Simulation summary

Crystal	System	Functional	Remark	Ga 2p3/2 BE (vs. E_vac of the adsorbate-free surface, one-point calibration to experiment) [eV]
hydroxylated (010) face of beta-Ga2O3 bearing 5.8 terminal and 5.8 bridging OH groups per square nanometer	surface Ga atom (bonded to 5 O, and to Cl of the adsorbate; 1.8 Å below the adsorbate-free surface's top heavy atom) beside the adsorbed product of the step O-H* + AlCl3 → O-AlCl2* + HCl, at a coverage of 0.73/nm²	PBEsol ΔSCF on r2SCAN+rVV10 geometries	its lab check passed, but had no case like this; its calibration, in a metal, may not carry over; the product may have lower forms	1122.30